We ran PBEsol on Bi2 Fe1 O6 Sc1 in #146 (uniaxial strain ε = +2.4% along [0001]) (remark: doubtful) and found that its hole mass (harmonic mean over directions) is 3.061 m_e.
When Nb1 Sb1 Te5 in #6 is calculated with PBE, the hole mass (harmonic mean over directions) is 0.408 m_e.
We ran revPBE+D3(BJ) on Bi1 Na1 P2 Se6 in #4 (+0.5% biaxial strain parallel to (001)) and found that its hole mass (harmonic mean over directions) is 1.314 m_e.
We ran vdW-DF on ordered BeSn0.5Si0.5N2 in #39 and found that its hole mass (harmonic mean over directions) is 0.913 m_e.
We ran GLLB-SC on ordered Sn0.25Ge0.75S0.5Se0.5 in #6 and found that its hole mass (harmonic mean over directions) is 0.635 m_e.
When As2 O8 Si1 W1 in #6 is calculated with LDA, the hole mass (harmonic mean over directions) is 1.708 m_e.
We ran non-SCC DFTB+LJ (tight binding) on a sheet of MoS2 (+1.5% biaxial strain in its plane) and found that its hole mass (harmonic mean over directions) is 0.619 m_e, its energy relative to the unstrained cell is 9.186 meV/atom and its mean in-plane stress, positive in tension is 3.097 N/m.
When Cs1 Na2 S3 in #38 is calculated with PW91 (remark: doubtful), the hole mass (harmonic mean over directions) is 1.475 m_e.